According to r2SCAN, tetragonal intermetallic Ta5Mo4Ir [P4/mmm] has a field gradient Vzz (Ir) of -27.7 ×10²¹ V/m², a field gradient's asymmetry (Ir) of 0.00, a quadrupole coupling size (Ir) of 546 MHz and a highest NQR line (Ir) of 273 MHz.
According to r2SCAN, tetragonal lithium gold oxide (Li3AuO3) [P4_2/mnm] has a field gradient Vzz (Au) of 12.2 ×10²¹ V/m², a field gradient's asymmetry (Au) of 0.55, a quadrupole coupling size (Au) of 161 MHz and a highest NQR line (Au) of 84.4 MHz.
At the r2SCAN level, trigonal barium bismuth ruthenium oxide (BaBiRuO6) [P312] shows a rms displacement at 298 K (Ba, c) of 0.085 Å, a rms displacement at 298 K (Ba, perpendicular to c) of 0.110 Å, a rms displacement at 298 K (Bi, c) of 0.094 Å, a rms displacement at 298 K (Bi, perpendicular to c) of 0.073 Å, a rms displacement at 298 K (Ru, c) of 0.094 Å and a rms displacement at 298 K (Ru, perpendicular to c) of 0.071 Å.
At the r2SCAN with spin–orbit coupling level, rhombohedral intermetallic ScTi2Co9 [R-3m] shows an orbital moments (spins along [0.13 0.07 1], Sc) of -0.032 μB, an orbital moments (spins along [0.13 0.07 1], Ti) of -0.032 μB, an orbital moments (spins along b, Sc) of -0.020 μB and an orbital moments (spins along b, Ti) of -0.036 μB.